{"formula": "barium bismuth vanadium oxide (BaBi₂V₂O₉)", "sg": "Cmc2₁", "xc": "PBE+U", "ΔE_f [eV per atom]": -2.29}
{"formula": "VCr3Si4", "sg": "R3", "xc": "PET-OMat-S (machine-learned potential)", "elastic stiffness constant C44 [GPa]": 103.5}
{"formula": "titanium vanadium gallium germanide (Ti₃V₃GaGe)", "sg": "R3", "xc": "PET-OMAD-S (machine-learned potential)", "average volume per atom [A^3/atom]": 14.3}
{"formula": "CrHfCN", "sg": "P4/mmm", "xc": "MACE-MPA-0 (machine-learned potential)", "remark": "without LO-TO splitting", "highest-frequency Γ mode without LO–TO splitting [cm^-1]": 594}
{"formula": "magnesium zinc oxide (Mg₂Zn₃O₅)", "sg": "R3m", "case": "external pressure of 6 GPa", "xc": "DFT (PBE)", "average volume per atom [A^3/atom]": 11.8}
{"formula": "orthorhombic FeSe", "sg": "Cmme", "case": "(001)-plane biaxial strain: +1.5%", "xc": "HSE06 hybrid DFT", "net magnetic moment μ [μB per atom]": 0.00}
{"formula": "zirconium selenide (ZrSe₂)", "sg": "P3̄m1", "case": "uniaxial [11̄00] strain of +2%", "xc": "HSE06 hybrid DFT", "remark": "doubtful: the step to a band edge, which was taken from another method's bands, may not hold here", "calculated bandgap [eV]": 0.61, "lab value": "unstrained ZrSe2 (P-3m1): optical gap = 1.2 eV (nominal composition, actually Se-deficient, optical measurements)"}
{"formula": "Sn3SSeTe", "sg": "P3m1", "xc": "r2SCAN+rVV10", "minimum optical phonon frequency ω_min at the Γ point (imaginary modes negative) [cm^-1]": 33.07}